crystal; space group; functional; result
UAu2Al; Pnma; DFT (r2SCAN); "partial DOS of U 6d states at E_F per eV and U atom 0.57; partial DOS of U 5f states at E_F per eV and U atom 1.20; partial DOS of Au 5d states at E_F per eV and Au atom 0.085; partial DOS of Al 3p states at E_F per eV and Al atom 0.42"
Y5In2O; Pnma; DFT (r2SCAN); "partial DOS of Y 4d states at E_F per eV and Y atom 0.65; partial DOS of In 5s states at E_F per eV and In atom 0.007; partial DOS of In 5p states at E_F per eV and In atom 0.22; partial DOS of O 2p states at E_F per eV and O atom 0.034"
RhPt2Ge3; R-3c; DFT (r2SCAN); "partial DOS of Rh 4d states at E_F per eV and Rh atom 0.47; partial DOS of Pt 5d states at E_F per eV and Pt atom 0.25; partial DOS of Ge 4s states at E_F per eV and Ge atom 0.061; partial DOS of Ge 4p states at E_F per eV and Ge atom 0.38"
CsLi2Cu2Br6; C2/m; r²SCAN+U+rVV10; "partial DOS of Cu 3d states at E_F per eV and Cu atom 0.27; partial DOS of Br 4p states at E_F per eV and Br atom 0.10"